Calculated properties

- antiperovskite Fe$_{3}$CuN, (210)-oriented surface: r²SCAN surface energy γ 1.90 J/m²